Q: What does HSE06-D3(BJ)//r²SCAN+rVV10 give for the reaction O-WCl4* + BH3 → O-WHCl3* + BH2Cl (ligand swap with a co-reactant; following O-H* + WCl5 → O-WCl4* + HCl; the grafted W is bonded to one O and one OH of the surface) on α-cristobalite SiO2(101) surface with a single-silanol density of 4.9 nm⁻² (surface cell area 1.63 nm²) (remark: not checked against measurements)?
A: The adsorption energy before reaction (negative if bound) is -1.11 eV, the energy of the separated products relative to the separated reactants is -0.07 eV, the ΔE_rxn from the separated reactants to the separated products, at the most favourable site found is 0.00 eV, the ΔE_rxn from the separated reactants to the adsorbed products, prior to desorption is -0.94 eV and the desorption energy of the gas-phase product is 0.88 eV.

Task: estimate the RPBE//r²SCAN+rVV10 result for the etch step (*N)SiF3 + HCl(g) → *NH + SiClF3(g) (HCl breaking the last Si-N back bond; once the site has reacted with 2 HF) on amorphous Si3N4 with 4.3 NH2 and 4.3 NH per nm² (at the Si that starts bonded to F at 1.57, F at 1.58, F at 1.59 and N at 1.68 Å, whose 1.68 Å bond breaks, 1.16 nm² cell) (remark: not checked against measurements; a proton is already shared or passed in the adsorbed state; one patch of a glass that a learned potential made; one site of one small amorphous model; the reference surface relaxed to a lower form; the surface is metastable, as it has a lower form).
Answer: reactant adsorption energy (negative if bound) -0.48 eV